Simulation summary

| Crystal | Space group | Case | Method | Remark | Result |
|---|---|---|---|---|---|
| clean Ru(0001) surface | - | N atom (in C4H12N2Ti; bonded to 2 C and Ti) of the adsorbed product of the step Ti(NMe2)3* → Ti(NMe2)2* + NMe2* (earlier: Ti(NMe2)4 dissociates at its bond to NMe2), θ = 0.99 nm⁻² | RPBE ΔSCF on r2SCAN+rVV10 geometries | its lab check passed, but had no case like this; the product may have lower forms; the hole is probably overscreened in this small cell | N 1s core-electron binding energy (CEBE) from EF on a scale anchored to one measured line 397.74 eV |
| monoclinic ZrO2 | No. 14 | substitutional S on the O site, O site with Zr coordination number 3 and average bond distance 2.09 Å, supercell moment 1 μB for charge +1, 0 μB for charge 0 | r2SCAN | it has rearranged away from the named sites; one charge is never the lowest (negative U); such values missed their lab check | lattice relaxation energy in charge state +1, starting from the relaxed structure of charge state 0 0.85 eV; Huang–Rhys S of the final charge state +1 after a vertical transition at the geometry of charge state 0 22; effective harmonic phonon energy of the q = +1 potential energy curve in the +1/0 configuration coordinate diagram 30 meV; lattice relaxation energy in charge state 0, starting from the relaxed structure of charge state +1 1.18 eV; Huang–Rhys S of the final charge state 0 after a vertical transition at the geometry of charge state +1 29; effective harmonic phonon energy of the q = 0 potential energy curve in the +1/0 configuration coordinate diagram 36 meV |